Calculated properties

wurtzite AlN [P63mc], C on N's site next to Hf on Al's site, charge 0, C3v symmetry / DFT-r2SCAN / ⟨d(C–Al)⟩ over 3 Al neighbors of the defect C 1.913 angstrom / total spin moment m_spin 0 Bohr magnetons